## CoNbRh2 [P4/mmm, tetragonal]
r2SCAN + SOC results
MAE/V: 0.24 MJ/m³
magnetic anisotropy energy (MAE): 0.082 meV per magnetic atom

## Cl6TiV [P-31m, trigonal]
r2SCAN + SOC results
MAE/V: 0.027 MJ/m³

## Zr3Fe8Sn [R3m]
r2SCAN + SOC results
MAE/V: -0.32 MJ/m³
magnetic anisotropy energy (MAE): -0.045 meV per magnetic atom

## Ir2MnZr [P4/mmm, tetragonal]
r2SCAN + SOC results
MAE/V: 2.76 MJ/m³
magnetic anisotropy energy (MAE): 1.1 meV per magnetic atom

## Al2CrZr6 [P-62m, hexagonal]
r2SCAN + SOC results
MAE/V: 0.053 MJ/m³
magnetic anisotropy energy (MAE): 0.063 meV per magnetic atom

## Ca2InNi16 [R3m, rhombohedral]
r2SCAN + SOC results
MAE/V: 0.80 MJ/m³
magnetic anisotropy energy (MAE): 0.075 meV per magnetic atom
anisotropy field: 5.0 T
dimensionless magnetic hardness (κ): 2.51
theoretical (BH)_max: 32 kJ/m³

## Ba2FeO6Y [Fm-3m, cubic]
r2SCAN + SOC results
MAE/V: 0.0080 MJ/m³
magnetic anisotropy energy (MAE): 0.0069 meV per magnetic atom

## As4CrV2 [C2/m, monoclinic]
r2SCAN + SOC results
MAE/V: 0.20 MJ/m³
magnetic anisotropy energy (MAE): 0.051 meV per magnetic atom
anisotropy field: 1.3 T
dimensionless magnetic hardness (κ): 1.30
theoretical (BH)_max: 30 kJ/m³

## Al4FeSc2Si2 [I4/mmm, tetragonal]
r2SCAN + SOC results
MAE/V: 0.016 MJ/m³
magnetic anisotropy energy (MAE): 0.015 meV per magnetic atom

## Co3La [R-3m, rhombohedral]
r2SCAN + SOC results
MAE/V: 0.10 MJ/m³
magnetic anisotropy energy (MAE): 0.015 meV per magnetic atom

## Ni3PtV [Cm, monoclinic]
r2SCAN + SOC results
MAE/V: 0.24 MJ/m³
magnetic anisotropy energy (MAE): 0.022 meV per magnetic atom
anisotropy field: 2.9 T
dimensionless magnetic hardness (κ): 2.60
theoretical (BH)_max: 9 kJ/m³

## FeRu2W [P4/mmm, tetragonal]
r2SCAN + SOC results
MAE/V: -0.34 MJ/m³
magnetic anisotropy energy (MAE): -0.12 meV per magnetic atom

## Mn2NiSe4 [C2/m, monoclinic]
r2SCAN + SOC results
MAE/V: 0.25 MJ/m³
magnetic anisotropy energy (MAE): 0.069 meV per magnetic atom
anisotropy field: 1.2 T
dimensionless magnetic hardness (κ): 1.07
theoretical (BH)_max: 55 kJ/m³

## Ni3ScVZr [R3m, rhombohedral]
r2SCAN + SOC results
MAE/V: 0.47 MJ/m³
magnetic anisotropy energy (MAE): 0.25 meV per magnetic atom
anisotropy field: 5.6 T
dimensionless magnetic hardness (κ): 3.62
theoretical (BH)_max: 9 kJ/m³

## AgCo4Ga5 [P4/mmm, tetragonal]
r2SCAN + SOC results
MAE/V: -0.11 MJ/m³
magnetic anisotropy energy (MAE): -0.021 meV per magnetic atom

## AlMnRh2 [P4/mmm, tetragonal]
r2SCAN + SOC results
MAE/V: 0.15 MJ/m³
magnetic anisotropy energy (MAE): 0.051 meV per magnetic atom

## FeNi4Pt4 [I4/mmm, tetragonal]
r2SCAN + SOC results
MAE/V: -0.87 MJ/m³
magnetic anisotropy energy (MAE): -0.13 meV per magnetic atom

## Co6GaTi5 [Immm, orthorhombic]
r2SCAN + SOC results
MAE/V: 0.028 MJ/m³
magnetic anisotropy energy (MAE): 0.0046 meV per magnetic atom
anisotropy field: 0.20 T
dimensionless magnetic hardness (κ): 0.52
theoretical (BH)_max: 27 kJ/m³

## Co4Ti5Zn [P4/mmm, tetragonal]
r2SCAN + SOC results
MAE/V: -0.066 MJ/m³
magnetic anisotropy energy (MAE): -0.014 meV per magnetic atom

## Y3Co2Al5 [P4/mbm]
r2SCAN + SOC results
MAE/V: 0.052 MJ/m³
magnetic anisotropy energy (MAE): 0.030 meV per magnetic atom

## Ni3S2Te2V [Cmm2, orthorhombic]
r2SCAN + SOC results
MAE/V: 0.30 MJ/m³
magnetic anisotropy energy (MAE): 0.10 meV per magnetic atom
spin-only magnetisation: 0.16 T

## Ni2RhIr2 [C2/m]
r2SCAN + SOC results
MAE/V: 0.13 MJ/m³
magnetic anisotropy energy (MAE): 0.018 meV per magnetic atom

## BaFeIrP2 [I-4m2, tetragonal]
r2SCAN + SOC results
MAE/V: 5.14 MJ/m³
magnetic anisotropy energy (MAE): 3.1 meV per magnetic atom

## Mn6Si5 [Ibam, orthorhombic]
r2SCAN + SOC results
MAE/V: 0.29 MJ/m³
magnetic anisotropy energy (MAE): 0.041 meV per magnetic atom
anisotropy field: 0.56 T
dimensionless magnetic hardness (κ): 0.47
theoretical (BH)_max: 327 kJ/m³

## Al2MnO8W [Cmmm, orthorhombic]
r2SCAN + SOC results
MAE/V: 0.033 MJ/m³
magnetic anisotropy energy (MAE): 0.024 meV per magnetic atom

## CoCu3Y4 [P4/mmm, tetragonal]
r2SCAN + SOC results
MAE/V: -0.044 MJ/m³
magnetic anisotropy energy (MAE): -0.045 meV per magnetic atom

## B2HfMn4 [Cmmm, orthorhombic]
r2SCAN + SOC results
MAE/V: 0.93 MJ/m³
magnetic anisotropy energy (MAE): 0.12 meV per magnetic atom

## FeNiRh2 [P4/mmm, tetragonal]
r2SCAN + SOC results
MAE/V: 1.19 MJ/m³
magnetic anisotropy energy (MAE): 0.19 meV per magnetic atom
anisotropy field: 2.4 T
dimensionless magnetic hardness (κ): 0.97
theoretical (BH)_max: 314 kJ/m³

## C36 Fe2Hf [P6_3/mmc, hexagonal]
r2SCAN + SOC results
MAE/V: -0.17 MJ/m³
magnetic anisotropy energy (MAE): -0.023 meV per magnetic atom

## CuFeNi6 [P4/mmm, tetragonal]
r2SCAN + SOC results
MAE/V: -0.28 MJ/m³
magnetic anisotropy energy (MAE): -0.021 meV per magnetic atom

## MnAsSe [Pmn21]
r2SCAN + SOC results
MAE/V: 0.051 MJ/m³
magnetic anisotropy energy (MAE): 0.020 meV per magnetic atom

## Co4Ni7Pt [P-1, triclinic]
r2SCAN + SOC results
MAE/V: 0.18 MJ/m³
magnetic anisotropy energy (MAE): 0.014 meV per magnetic atom
anisotropy field: 0.39 T
dimensionless magnetic hardness (κ): 0.41
theoretical (BH)_max: 236 kJ/m³